Simulation summary

Task: estimate the optB88-vdW result for a Bi atom occupying a Sn lattice site (site 1 of 2) in Si$_3$Ge$_2$Sn in Pmm2 (1-in-4 replacement).
Answer: calculated E$_{LUMO}$ − E$_{HOMO}$ 0.000 eV

Q: What does BEEF-vdW give for a neutral Ga interstitial in In$_2$Ga$_5$As$_6$Sb in Cm (42-site supercell, all Δμ = 0 relative to the elemental phases) (remark: doubtful: it includes the strain energy of another functional's geometry)?
A: The defect formation energy is 2.27 eV.

Task: estimate the vdW-DF-C09 result for the (110) surface of TiV2Ir in Ama2 (9.8 Å film) (remark: doubtful: it includes the strain energy of another functional's geometry).
Answer: E$_{surf}$ 3.51 J/m2

Task: estimate the rMS-RPBEl result for ScAl$_4$As$_3$Se$_3$ in Pmm2 (remark: doubtful).
Answer: average electron effective mass 0.64 m_0

Q: What does hybrid DFT (HSE06) give for RuRh$_2$Co$_2$Al$_5$ in Cm?
A: The average DOS within approximately ±0.2 eV of the Fermi level is 0.133 states/eV per atom.

Q: What does DFT (PBEsol) give for a Mg atom occupying an In lattice site (site 2 of 4) in In$_4$Ga$_3$P$_3$Sb$_4$ in P1 (1-in-8 replacement) (remark: doubtful)?
A: The energy of substitution is -0.01 eV.

Task: estimate the DFT (PBEsol) result for Sc$_2$Ni$_6$Si in P-3m1.
Answer: compression modulus 171 GPa

Task: estimate the DFT (r2SCAN) result for a Sb atom occupying a Te lattice site in ordered HgSe$_{0.5}$Te$_{0.5}$ in I-42d (1-in-8 replacement).
Answer: energy of substitution 1.00 eV

Q: What does DFT (r2SCAN) give for a Hf atom occupying a Ti lattice site in Ti$_2$FePd$_9$ in P4/mmm (1-in-8 replacement)?
A: The energy of substitution is -0.82 eV.

Task: estimate the DFT (r2SCAN) result for the (101) surface of Ti$_5$AlPb$_2$ in I4/mcm (9.3-Å-thick slab).
Answer: average DOS within approximately ±0.2 eV of the Fermi level 1.213 states/eV per atom

Task: estimate the DFT (r2SCAN) result for the (010) surface of MgCdZn2Se4 in Cm (10.3 Å film).
Answer: calculated lowest direct bandgap 2.313 eV

Task: estimate the DFT (r2SCAN) result for MnCdAl$_4$O$_8$ in F-43m.
Answer: net spin moment 0.36 μ_B/atom

Task: estimate the hybrid DFT (HSE06) result for P substituting for Te in La2TeH4 in R-3m (25% P).
Answer: net spin magnetization integrated over the cell 1 μB and highest spin moment of any atom 0.319 μB

Task: estimate the PET-OMAD-S (machine-learned potential) result for Nb$_8$Ir in I4/mmm.
Answer: elastic stiffness c44 41.51 GPa, Poisson's ratio (Hill) 0.373, v$_L$ (polycrystal) 4.818 km/s, polycrystalline transverse sound velocity 2.168 km/s and Debye temperature Θ$_D$ from the average sound velocity 282.4 K

Task: estimate the DFT (PBEsol) result for an Ag atom occupying a Cu lattice site in CuAl$_7$ in P4/mmm (1-in-8 replacement).
Answer: average DOS within approximately ±0.4 eV of the Fermi level 0.369 states/eV per atom

Task: estimate the HSE12s result for a Rh atom occupying a Ge lattice site in pyrochlore In$_2$Ge$_2$O$_7$ (1-in-8 replacement) (remark: doubtful).
Answer: calculated largest energy gap near the Fermi level 2.182 eV
When undoped In2Ge2O7 (C2/m) is measured, the band gap is 4.43 eV.

Task: estimate the SCAN result for a neutral missing As atom in Ga$_3$AlP$_3$As in Pmm2 (32-site supercell, all Δμ = 0 relative to the elemental phases) (remark: doubtful: it includes the strain energy of another functional's geometry).
Answer: defect formation energy 3.66 eV

Task: estimate the HSEsol result for a 2D sheet of W$_2$MoS$_4$Te$_2$ (remark: doubtful).
Answer: electron affinity (EA) 3.29 eV

Task: estimate the DFT (PBEsol) result for a neutral missing Zn atom (site 1 of 4) in ordered Sr$_{0.25}$Ca$_{0.75}$Zn$_2$ in P3m1 (36-site supercell, all Δμ = 0 relative to the elemental phases).
Answer: defect formation energy 1.58 eV

Q: What does hybrid DFT (HSE06) give for Cu$_2$HgSiTe$_3$S in Cm?
A: The average volume per atom is 25.9 A^3/atom.

Task: estimate the rev-vdW-DF2 result for a thin film exposing the (101) face of YNi$_2$Cu$_4$ (about 8 Å thick, orientation given in the ordered crystal's axes, with gold in place of the outermost copper).
Answer: average DOS within approximately ±0.2 eV of the Fermi level 0.647 states/eV per atom

Q: What does HISS give for the (11-20) surface of MgBeZn2Te4 in P3m1 (6.4 Å film)?
A: The calculated energy band gap is 3.08 eV.

Q: What does DFT (LDA) give for TaNbCSe$_2$ in Cm?
A: The average DOS within approximately ±0.4 eV of the Fermi level is 0.241 states/eV per atom.

Q: What does DFT (PBEsol) give for KTmS$_2$ in R-3m?
A: The ΔE$_f$ is -1.73 eV per atom.